Computed values

We ran DFT-r2SCAN on Mg$_{6}$CuIn in #139 and found that its energy of formation is -0.01 eV/atom.

When TaSe$_{2}$I$_{2}$ in #12 is calculated with r²SCAN+rVV10, the energy of formation is -0.59 eV/atom.

When Cu$_{8}$Ga$_{2}$Si in #12 is calculated with DFT-r2SCAN, the energy of formation is -0.07 eV/atom.

When Mn2Te2S in R-3m is calculated with r²SCAN+rVV10, the energy of formation is -0.59 eV/atom.

When Sn$_{3}$SeS$_{3}$ in #11 is calculated with r²SCAN+rVV10, the energy of formation is -0.43 eV/atom.

We ran DFT-r2SCAN on Y$_{8}$IrAu$_{2}$ in #12 and found that its energy of formation is -0.56 eV/atom.

When Cs$_{2}$TlBaBr$_{5}$ in #36 is calculated with r²SCAN+rVV10, the energy of formation is -1.91 eV/atom.

We ran r²SCAN+rVV10 on Rb$_{4}$CaU$_{3}$S$_{12}$ in #229 and found that its energy of formation is -1.54 eV/atom.

We ran r²SCAN+U+rVV10 on CoC$_{4}$O$_{4}$·4H$_{2}$O in #15 and found that its energy of formation is -0.93 eV/atom.

We ran DFT-r2SCAN on Co$_{7}$Ge in #25 and found that its energy of formation is 0.03 eV/atom.

We ran DFT-r2SCAN on Na$_{4}$SbO$_{5}$ in #79 and found that its energy of formation is -1.60 eV/atom.

We ran r²SCAN+U+rVV10 on CuMnCl$_{6}$ in #12 and found that its energy of formation is -0.83 eV/atom.

We ran r²SCAN+rVV10 on commensurate CDW 1T-TaSe$_{2}$ in #2 and found that its energy of formation is -0.93 eV/atom.

When LaIn$_{3}$ in #139 is calculated with DFT-r2SCAN, the energy of formation is -0.53 eV/atom. When LaIn3 (AuCu3 type, Pm-3m) is measured, the formation enthalpy is -49.94 kcal/mol, or -0.5414 eV/atom (298 K, DTA).

We ran r²SCAN+rVV10 on Sr$_{4}$SbTe$_{2}$Br in #139 and found that its energy of formation is -1.88 eV/atom.

When Cs2CuH5 in I4mm is calculated with DFT-r2SCAN, the energy of formation is -0.10 eV/atom.

We ran r²SCAN+U+rVV10 on RbCaFe$_{2}$Cl$_{8}$ in #12 and found that its energy of formation is -1.65 eV/atom.

When PuSb in Fm-3m is calculated with r²SCAN+rVV10, the energy of formation is -0.96 eV/atom. Measurements on it find a formation enthalpy of -0.77732 eV/atom (298 K).

When SrCuNb$_{2}$O$_{6}$F in #119 is calculated with DFT-r2SCAN, the energy of formation is -2.79 eV/atom.

We ran r²SCAN+rVV10 on BiSn2Te4 in Fdd2 and found that its energy of formation is -0.19 eV/atom.

We ran r²SCAN+rVV10 on CsNa$_{2}$Cu$_{2}$Cl$_{6}$ in #2 and found that its energy of formation is -1.48 eV/atom.

We ran r²SCAN+rVV10 on Rb$_{2}$CuP in #63 and found that its energy of formation is -0.40 eV/atom.

When C$_{26}$H$_{20}$O$_{4}$ in #2 is calculated with r²SCAN+rVV10, the energy of formation is -0.09 eV/atom.

We ran DFT-r2SCAN on LaYAgAl in #99 and found that its energy of formation is -0.37 eV/atom.